* Sn$_{3}$CuRh (No. 107), in the RhCuAl$_{3}$ lattice: r²SCAN average nearest-neighbor distance ⟨d$_{NN}$⟩ 2.578 angstrom, mean distance between the tin site and the 10 closest atoms 2.663 angstrom